{"compound": "VO2 (vanadium oxide)", "space_group": "Pnma", "method": "r²SCAN+U", "F_vib(50 K) [meV atom⁻¹]": 77, "F_vib(100 K) [meV atom⁻¹]": 75, "F_vib(200 K) [meV atom⁻¹]": 68, "F_vib(298 K) [meV atom⁻¹]": 54, "F_vib(600 K) [meV atom⁻¹]": -24, "F_vib(1000 K) [meV atom⁻¹]": -181}
{"compound": "ScSbO3", "space_group": "R3m", "method": "r²SCAN", "ε_inf": 4.36, "ionic dielectric constant": 7.27, "refractive index n": 2.09, "linear birefringence": 0.118, "sub-gap reflectivity R": 0.124, "electronic dipole polarizability [Å³ per formula unit]": 9.33}
{"compound": "AlB2-type HoB2", "method": "r²SCAN", "ħω_ph at 50% of cumulative ρ(77 K) [meV]": 16}
{"compound": "Co5RhO8 (cobalt rhodium oxide)", "space_group": "R-3m", "system": "at 300 K", "method": "r²SCAN+U", "lattice thermal conductivity [W/(m·K)]": 60, "κL (isotopically pure) [W/(m·K)]": 60, "lattice thermal conductivity at a grain size of 100 nm [W/(m·K)]": 23, "lattice contribution to the thermal diffusivity [mm²/s]": 20, "volumetric specific heat at constant volume [MJ/(m³ K)]": 2.98, "specific-heat-weighted anharmonic phonon linewidth in percent of frequency": 0.36}
{"compound": "Ag2CuP2O7", "space_group": "C2/c", "method": "r²SCAN", "mean on-site interatomic force constant (IFC) for Ag [N/m]": 66, "mean on-site interatomic force constant (IFC) for Cu [N/m]": 229, "mean on-site interatomic force constant (IFC) for P [N/m]": 964, "mean on-site interatomic force constant (IFC) for O [N/m]": 345}
{"compound": "NaAg3S2 (sodium silver sulfide)", "space_group": "Fd-3m", "method": "r²SCAN", "specific isochoric heat capacity cv at T = 298 K [J/g·K]": 0.348}
{"compound": "NaSbF6", "space_group": "Fm-3m", "system": "holes", "method": "r²SCAN + SOC", "remark": "The holes are so heavy that they may hop rather than move in bands, which the calculation assumes", "thermoelectric power (TEP) at 900 K with doping of 1e+18 per cubic centimetre [uV/K]": 904, "thermoelectric power (TEP) at 900 K with doping of 1e+19 per cubic centimetre [uV/K]": 706, "thermoelectric power (TEP) at 900 K with doping of 1e+20 per cubic centimetre [uV/K]": 507, "thermoelectric power (TEP) at 900 K with doping of 1e+21 per cubic centimetre [uV/K]": 308}
{"compound": "Y2ZnS4", "space_group": "Pnma", "system": "holes", "method": "HSE06 + SOC", "thermoelectric power (TEP) at 300 K with doping of 1e+18 per cubic centimetre [uV/K]": 493, "thermoelectric power (TEP) at 300 K with doping of 1e+19 per cubic centimetre [uV/K]": 302, "thermoelectric power (TEP) at 300 K with doping of 1e+20 per cubic centimetre [uV/K]": 145, "thermoelectric power (TEP) at 300 K with doping of 1e+21 per cubic centimetre [uV/K]": 43}